{"compound": "wurtzite zinc(II) oxide", "system": "substitutional gallium on the zinc site paired with a zinc-site vacancy (Ga_{Zn}–V_{Zn}), charge 0, spin 1/2, about C1 symmetry, nucleus: Zn with 4 O at 1.93 to 2.00 Å, 2.0 Å from the atom with the most spin", "method": "PBEsol on HSE06 geometries", "⁶⁷Zn quadrupolar coupling constant CQ [MHz]": 12.1, "net unpaired spin inside the atomic Voronoi polyhedron [electrons]": 0.013}